Simulation summary

According to r2SCAN, LiBaScF6 (P-31c) has an electron density-of-states effective mass of 42 m_e, a conduction-band effective DOS at 300 K of 6.7e+21 cm^-3, an energy difference between the first and second conduction bands of 0.00 eV, a hole effective mass m_h* of 8.1 m_e, a hole DOS mass m_dh of 15 m_e and a VB effective density of states at 300 K of 1.5e+21 cm^-3.
According to r2SCAN with spin–orbit coupling, C16H12O2 (P2_1) has a r2SCAN+SOC band gap of 2.45 eV.